First-principles data

We ran r²SCAN on Y₂Ni₄RhGe₃ (space group #115) and found that its occupation n_4s per Ge atom is 1.4, its mean energy of the filled germanium 4s states measured from the Fermi level is -9.41 eV, its occupation n_4p per Ge atom is 3.1 and its mean energy of the filled germanium 4p states measured from the Fermi level is -3.64 eV.

We ran r²SCAN+rVV10 on NpH₂Br₆ (space group #58) and found that its occupation n_6d per Np atom is 2.2, its occupation n_5f per Np atom is 3.9, its normalized first moment of the occupied Np 5f projected density of states about the VBM is -0.74 eV, its occupation n_1s per H atom is 0.6, its normalized first moment of the occupied H 1s projected density of states about the VBM is -5.59 eV and its occupation n_4p per Br atom is 5.2.

We ran r²SCAN on KC₂O₂N₅ (space group #2) and found that its occupation n_2p per N atom is 2.9 and its normalized first moment of the occupied N 2p projected density of states about the VBM is -4.76 eV.

We ran r²SCAN on HfPt₁₂Sn₃ (space group #123) and found that its occupation n_5d per Hf atom is 2.9, its mean energy of the filled hafnium 5d states measured from the Fermi level is -4.06 eV, its occupation n_5d per Pt atom is 9.0, its mean energy of the filled platinum 5d states measured from the Fermi level is -3.58 eV, its occupation n_5s per Sn atom is 1.4 and its mean energy of the filled tin 5s states measured from the Fermi level is -8.35 eV.

When NaEr(PO₄)F (space group #12) is calculated with r²SCAN, the occupation n_5d per Er atom is 1.1, the normalized first moment of the occupied Er 5d projected density of states about the VBM is -3.46 eV, the occupation n_3p per P atom is 1.1, the normalized first moment of the occupied P 3p projected density of states about the VBM is -4.76 eV, the occupation n_2p per O atom is 5.0 and the normalized first moment of the occupied O 2p projected density of states about the VBM is -2.37 eV.

When Na₃CdIn₃Br₈ (space group #166) is calculated with r²SCAN+rVV10, the occupation n_4d per Cd atom is 10, the normalized first moment of the occupied Cd 4d projected density of states about the VBM is -8.13 eV, the occupation n_5s per In atom is 1.9, the normalized first moment of the occupied In 5s projected density of states about the VBM is -2.45 eV, the occupation n_5p per In atom is 0.8 and the occupation n_4p per Br atom is 5.6.

When SrMg₃(CO₃)₄ (space group #155) is calculated with r²SCAN, the occupation n_2p per C atom is 1.4, the normalized first moment of the occupied C 2p projected density of states about the VBM is -6.15 eV, the occupation n_2p per O atom is 4.9 and the normalized first moment of the occupied O 2p projected density of states about the VBM is -3.30 eV.

When TiV₃Ru₄ (space group #47) is calculated with r²SCAN, the occupation n_3d per Ti atom is 2.8, the mean energy of the filled titanium 3d states measured from the Fermi level is -3.05 eV, the occupation n_3d per V atom is 3.8, the mean energy of the filled vanadium 3d states measured from the Fermi level is -2.68 eV, the occupation n_4d per Ru atom is 7.3 and the mean energy of the filled ruthenium 4d states measured from the Fermi level is -3.48 eV.